{"formula": "AgKO", "sg": "P4₂/mmc", "xc": "HSE06", "calculated least direct gap [eV]": 3.50}
{"formula": "BiCaNa₃O₅", "sg": "P-1", "xc": "r²SCAN", "net moment [μB per atom]": 0.0}
{"formula": "CMo", "sg": "P6₃/mmc", "xc": "r²SCAN", "volume [Å³ per atom]": 10}
{"formula": "eta-carbide CMn₃Mo₃", "xc": "r²SCAN", "density [g/cm³]": 8.52, "energy above competing phases [meV/atom]": 11, "cohesive energy [eV/atom]": 4.93, "states at Fermi level [per eV per atom]": 0.52}
{"formula": "I₆Li₂Te", "sg": "P-31m", "xc": "r2SCAN+rVV10", "net moment [μB per atom]": 0.0}
{"formula": "Na2S2O6", "sg": "Fdd2", "xc": "HSE06", "calculated least direct gap [eV]": 7.30}
{"formula": "La₂O₂Te", "sg": "I4/mmm", "xc": "r²SCAN", "density [g/cm³]": 6.47, "cohesive energy [eV/atom]": 6.47}
{"formula": "GeNiPt", "sg": "P-62m", "xc": "r²SCAN", "calculated band gap [eV]": 0.0}
{"formula": "quadruple perovskite CeCu₃Mn₄O₁₂", "xc": "r²SCAN", "density [g/cm³]": 6.36, "energy above competing phases [meV/atom]": -7, "cohesive energy [eV/atom]": 5.07, "states at Fermi level [per eV per atom]": 0.37}
{"formula": "CaClNSr", "sg": "P2₁/m", "xc": "r2SCAN+rVV10", "volume [Å³ per atom]": 21}
{"formula": "VSbO4", "sg": "I41md", "xc": "derived from spin-polarised G0W0@HSE06", "widening of HSE06's gap by G0W0 [eV]": 0.37}
{"formula": "Nb₃S₆Sn", "sg": "P6₃22", "xc": "HSE06", "calculated band gap [eV]": 0.0}
{"formula": "LiMgN", "sg": "P4₂/mmc", "xc": "r2SCAN+rVV10", "net moment [μB per atom]": 0.0}
{"formula": "Ru₂S₄Sn", "sg": "Fd-3m", "xc": "GGA-PBE", "density [g/cm³]": 5.40, "energy above competing phases [meV/atom]": 180, "cohesive energy [eV/atom]": 4.46, "states at Fermi level [per eV per atom]": 0.43}
{"formula": "Au₃Ca₄In", "sg": "Im-3m", "xc": "r²SCAN", "energy of formation [eV per atom]": -0.7}
{"formula": "As₂BrCuP₂", "sg": "P-1", "xc": "r²SCAN", "energy of formation [eV per atom]": -0.2}